Simulation summary

## Cu2AgSbSe4 (I-42m, No. 121)
HSE06 results
cell volume per atom: 24 Å^3/atom